1. gas-phase ligand-exchange reaction SiF₄ + BCl₃ → SiClF₃ + BCl₂F: ωB97X-D3(BJ) entropy change from separated reactants to the transition state on the singlet potential energy surface at 298 K and 1 bar -158.4 J/(mol K), ΔZPVE from the separated reactants to the singlet TS 2.2 kJ/mol
2. Ga-Zn-O in the amorphous phase (Ga:Zn at. ratio 2:1), O atom (bonded to 2 Ga and 1 Zn at 1.80 to 2.10 Å) (the lower in coupling of 2 such), quenched sample no. 7, free of defects: HSE06 on r2SCAN geometries (remark: such values missed their lab check; a learned potential made the glass; the sign means little, as η is near 1) ¹⁷O quadrupole coupling constant (C_Q) -5.04 MHz